DFT results

[hybrid DFT (HSE06)] beta-Si3N4 in P63/m, Rh on Si's site, net spin 2 μB at charge -1 and 3 μB at charge -2: mass-weighted displacement ΔQ between charge states -1 and -2 = 1.88 amu^½ Å, ΔR_max between charge states -1 and -2 = 0.18 Å
[HISS] diamond cubic Si in Fd-3m, N on Si's site, net spin 0 μB at charge +1 and 1 μB at charge 0: mass-weighted displacement ΔQ between charge states +1 and 0 = 4.95 amu^½ Å, ΔR_max between charge states +1 and 0 = 0.60 Å